Within HSE06, a missing oxygen atom near the interface of o-Hf₀.₅Zr₀.₅O₂(100) on a-SiO₂ (1.8 Å into the orthorhombic Hf0.5Zr0.5O2 from interface 1) (remark: one site in one model; shallow levels aren't counted; the defect moves or rebonds away from this site) is found to have an equilibrium defect charge state for EF at the orthorhombic Hf₀.₅Zr₀.₅O₂ VBM of 2 e and a stable charge q for EF at the CBM of orthorhombic Hf₀.₅Zr₀.₅O₂ of -2 e.